Computed values

Formula & Symmetry & Case & Method & Remark & Formation energy from the elements [eV/atom] \\
\hline
CsNbO4Rb2 & Aem2, No. 39 & - & DFT-PBEsol & - & -2.19 \\
Ba3TiO5 & P-43m & - & DFT-r2SCAN & - & -3.15 \\
InTeTl & C2/m, No. 12 & - & OFR2 & doubtful: it includes the strain energy of another functional's geometry & -0.27 \\
Br2I2Rb2Sn & I4/mmm, No. 139 & - & AM05 & doubtful: it includes the strain energy of another functional's geometry & -1.27 \\
Cu2Hf & I4/mmm, No. 139 & - & DFT-r2SCAN & - & -0.12 \\
Mg5Sr & P6/mmm, No. 191 & - & SevenNet-l3i5 (machine-learned potential) & - & -0.04 \\
Au3CuEu2Pb4 & C222, No. 21 & - & DFT-PBEsol & - & -0.23 \\
Ba3SiO5 & I4/mcm & - & DFT-PBEsol & - & -2.92 \\
Bi2CaO6Si & R3, No. 146 & - & DFT-HSE06 & doubtful: it includes the strain energy of another functional's geometry & -1.97 \\
GeSn3Te4 & P2/c, No. 13 & - & PET-OMat-S (machine-learned potential) & - & -0.24 \\
C2Mn3Zn & P63/mmc, No. 194 & spins ferromagnetic & DFT-r2SCAN & doubtful & -0.08 \\
Hf3Sn2Ta & P-3m1, No. 164 & - & DFT-HSE06 & doubtful: it includes the strain energy of another functional's geometry & -0.27 \\
As2Ga5NSb2 & R3m, No. 160 & - & MACE-MPA-0 (machine-learned potential) & - & -0.06 \\
Co3NbSi4 & R3, No. 146 & - & DFT-PBEsol & - & -0.46 \\
Bi2Cu2O4Te2Y & I4/mmm, No. 139 & - & SevenNet-l3i5 (machine-learned potential) & doubtful: it includes the strain energy of another functional's geometry & -1.35 \\
Hf3Sn & Pm-3m & - & SCAN & - & -0.32 \\